[PET-MAD-S 1.6 (machine-learned potential)] layered perovskite K₂SrTa₂O₇, -1% uniaxial strain parallel to [110]: strain energy per atom = 0.905 meV/atom, uniaxial stress (+ tensile, − compressive) = -2.015 GPa
[PET-OMat-S (machine-learned potential)] AlAs, (001) plane strained biaxially by -3%: strain energy per atom = 15.16 meV/atom, average in-plane stress (tensile positive) = -3.533 GPa
[HSE12s] CuAuSn in #139, (001) plane strained biaxially by +2% (remark: doubtful): strain energy per atom = 6.641 meV/atom
[MACE-MPA-0 (machine-learned potential)] YCo₃ in #166, +2.4% uniaxial strain parallel to [0001]: strain energy per atom = 3.937 meV/atom, uniaxial stress (+ tensile, − compressive) = 3.625 GPa
[PBEsol] SnO₂ in #87, [100]–[001] shear strain: +2.25%: strain energy per atom = 1.383 meV/atom, τ = 1.286 GPa
[SevenNet-0 (machine-learned potential)] UNi₄In in #216, +1.5% strain along the [110] axis, no transverse cell relaxation: strain energy per atom = 1.825 meV/atom, uniaxial stress (+ tensile, − compressive) = 2.679 GPa
[HSE06+D3(BJ)] Sb4Se3 in R-3m, +3% biaxial strain in the (0001) plane: strain energy per atom = 13.23 meV/atom, average in-plane stress (tensile positive) = 2.679 GPa
[MACE-MPA-0 (machine-learned potential)] TaMoFe₄ in #164, (0001) plane strained biaxially by +1.2%: strain energy per atom = 3.246 meV/atom, average in-plane stress (tensile positive) = 3.345 GPa
[r2SCAN] BaAg2GeS3Se in P21, -3% biaxial strain in the (100) plane: strain energy per atom = 9.272 meV/atom, average in-plane stress (tensile positive) = -1.960 GPa
[PET-MAD-S 1.6 (machine-learned potential)] Rh5Sn3 in Cmmm, -3.6% biaxial strain in the (001) plane, other dimensions held: strain energy per atom = 50.98 meV/atom, average in-plane stress (tensile positive) = -15.84 GPa
[r2SCAN] LaY₂B₆ in #166, (0001) plane strained biaxially by +2% (remark: doubtful): strain energy per atom = 4.031 meV/atom
[r2SCAN] wurtzite-stannite Cu₂ZnSnS₄, (010) plane strained biaxially by +2.4%: strain energy per atom = 9.342 meV/atom, average in-plane stress (tensile positive) = 3.112 GPa
[SevenNet-l3i5+D3(BJ) (machine-learned potential)] Zr₂TiS₄Se₂ in #156, +2% uniaxial strain parallel to [112̄0]: strain energy per atom = 2.604 meV/atom, uniaxial stress (+ tensile, − compressive) = 1.913 GPa
[r²SCAN-L] Mg2Hg4SSe5 in P3m1, -2% biaxial strain in the (0001) plane: strain energy per atom = 5.101 meV/atom, average in-plane stress (tensile positive) = -1.444 GPa
[PBEsol] Zn4P6N12S in I-43m, -4.5% uniaxial strain along [111], other dimensions held: strain energy per atom = 22.94 meV/atom, uniaxial stress (+ tensile, − compressive) = -13.34 GPa
[MACE-MPA-0 (machine-learned potential)] CrNi₂Al₃ in #123, (001) plane strained biaxially by +2% (remark: not the ground state): strain energy per atom = 2.752 meV/atom, average in-plane stress (tensile positive) = 1.841 GPa
[EAM (force field)] Zr5Cu3 in P4/mmm, +1% biaxial strain in the (001) plane: strain energy per atom = 1.575 meV/atom, average in-plane stress (tensile positive) = 1.296 GPa
[PET-OMAD-S (machine-learned potential)] HfRuRhIn in P-43m, -1.5% biaxial strain in the (111) plane: strain energy per atom = 8.284 meV/atom, average in-plane stress (tensile positive) = -5.555 GPa
[GFN1-xTB (tight binding)] Si₂C₃ in #74, (010) plane strained biaxially by +1.6%: strain energy per atom = 12.38 meV/atom, average in-plane stress (tensile positive) = 10.63 GPa
[r2SCAN] Zr27O49 in P3m1, +0.8% biaxial strain in the (11-20) plane: strain energy per atom = 1.638 meV/atom, average in-plane stress (tensile positive) = 2.790 GPa
[MACE-MPA-0 (machine-learned potential)] ZnV₂O₄ in #141, (100) plane strained biaxially by +3%: strain energy per atom = 14.42 meV/atom, average in-plane stress (tensile positive) = 6.748 GPa
[r2SCAN] ReSTe in F-43m, +3% biaxial strain in the (111) plane: strain energy per atom = 18.55 meV/atom, average in-plane stress (tensile positive) = 4.287 GPa
[PBEsol] In₅AlP₅Sb in #25, +1% uniaxial strain parallel to [100]: strain energy per atom = 0.679 meV/atom, uniaxial stress (+ tensile, − compressive) = 0.844 GPa
[PET-OMat-S+D3(BJ) (machine-learned potential)] Ga₄TeSe₃ in #8, +1.6% uniaxial strain parallel to [010]: strain energy per atom = 1.514 meV/atom, uniaxial stress (+ tensile, − compressive) = 1.146 GPa
[EAM (force field)] TiAg₆Al₅ in #65, under biaxial strain of +1.5% in the (001) plane, other dimensions fixed: strain energy per atom = 4.915 meV/atom, average in-plane stress (tensile positive) = 2.908 GPa
[MACE-MPA-0 (machine-learned potential)] CuAu₅In₂ in #25, under biaxial strain of +2% in the (010) plane, other dimensions fixed: strain energy per atom = 8.870 meV/atom, average in-plane stress (tensile positive) = 3.573 GPa
[PBEsol] Sb2S3, sheet, +1.6% uniaxial strain along a shortest lattice vector, other dimensions held: strain energy per atom = 1.472 meV/atom, in-plane uniaxial stress (+ tensile, − compressive) = 0.717 N/m
[r2SCAN] In₄Al₃Sb₂As₅ in #160, under biaxial strain of -2.4% in the (101̄0) plane, other dimensions fixed: strain energy per atom = 14.85 meV/atom, average in-plane stress (tensile positive) = -3.752 GPa
[PET-OMat-S (machine-learned potential)] Hg₆S₄SeTe in #156, -2% uniaxial strain parallel to [112̄0]: strain energy per atom = 1.395 meV/atom, uniaxial stress (+ tensile, − compressive) = -0.753 GPa
[PET-OMat-S (machine-learned potential)] Pd₇Cd in #225, (110) plane strained biaxially by +2.4%: strain energy per atom = 11.42 meV/atom, average in-plane stress (tensile positive) = 4.827 GPa
[rev-vdW-DF2] Bi2Sb4SeTe8 in Cm, +3.6% biaxial strain in the (001) plane: strain energy per atom = 15.51 meV/atom, average in-plane stress (tensile positive) = 2.019 GPa
[PET-OMat-S (machine-learned potential)] Cu₅AgP in #123, [110]–[001] shear strain: +4.5%: strain energy per atom = 2.695 meV/atom, τ = 1.421 GPa